{"compound": "Ca4YPt5", "space_group": "P4/mmm", "method": "r2SCAN", "energy of formation [eV/atom]": -1.02}
{"compound": "KNaLaBiO5", "space_group": "P4/nmm", "method": "r2SCAN", "energy of formation [eV/atom]": -2.05}
{"compound": "Yb2Pd2In", "space_group": "P4/mbm", "method": "r2SCAN", "energy of formation [eV/atom]": -0.83}
{"compound": "CaLaPt2Ga2", "space_group": "P-3m1", "method": "r2SCAN", "energy of formation [eV/atom]": -1.02}
{"compound": "paraelectric LiNbO3", "method": "r2SCAN", "energy of formation [eV/atom]": -2.76, "experiment": "LiNbO3 (hexagonal, R3c): formation enthalpy -1365.2 kJ/mol (298 K)"}
{"compound": "Si2HI", "space_group": "P21", "method": "r2SCAN+rVV10", "energy of formation [eV/atom]": -0.09}
{"compound": "Li4RuPdGa2", "space_group": "P-4m2", "method": "r2SCAN", "energy of formation [eV/atom]": -0.39}
{"compound": "Ti2Pt2InBi", "space_group": "I-42d", "method": "r2SCAN", "energy of formation [eV/atom]": -0.73}
{"compound": "CsRbFe2I8", "space_group": "C2/m", "method": "r2SCAN+U+rVV10", "energy of formation [eV/atom]": -0.76}
{"compound": "CoPt3Bi8", "space_group": "P2/m", "method": "r2SCAN+rVV10", "energy of formation [eV/atom]": -0.16}
{"compound": "Ba2Ni", "space_group": "C2/m", "method": "r2SCAN+rVV10", "energy of formation [eV/atom]": 0.04}
{"compound": "Hf4RhCu", "space_group": "P4/mmm", "method": "r2SCAN", "energy of formation [eV/atom]": -0.39}
{"compound": "Sc5Pt2Sb", "space_group": "I4/mcm", "method": "r2SCAN", "energy of formation [eV/atom]": -1.04}
{"compound": "Co2IrSb6", "space_group": "P-31m", "method": "r2SCAN", "energy of formation [eV/atom]": -0.10}
{"compound": "Tc2Br8F", "space_group": "P-1", "method": "r2SCAN+rVV10", "energy of formation [eV/atom]": -0.67}
{"compound": "La2MgRh2", "space_group": "P4/mbm", "method": "r2SCAN", "energy of formation [eV/atom]": -0.63}
{"compound": "CsSrRuCl6", "space_group": "P312", "method": "r2SCAN+rVV10", "energy of formation [eV/atom]": -1.80}
{"compound": "Zn2(BO3)Br", "space_group": "R-3c", "method": "r2SCAN", "energy of formation [eV/atom]": -1.85}
{"compound": "LaY2Al9", "space_group": "R-3m", "method": "r2SCAN", "energy of formation [eV/atom]": -0.44}
{"compound": "Tl2Cu2HfS4", "space_group": "C2/m", "method": "r2SCAN", "energy of formation [eV/atom]": -0.89}
{"compound": "Tl2PbPaCl8", "space_group": "Pmmm", "method": "r2SCAN+rVV10", "energy of formation [eV/atom]": -1.69}
{"compound": "TlMnGe2Br8", "space_group": "P-1", "method": "r2SCAN+U+rVV10", "energy of formation [eV/atom]": -0.71}
{"compound": "CaY3Ag4", "space_group": "P4/mmm", "method": "r2SCAN", "energy of formation [eV/atom]": -0.31}
{"compound": "C6H17GeN3S3", "space_group": "P-1", "method": "r2SCAN+rVV10", "energy of formation [eV/atom]": -0.22}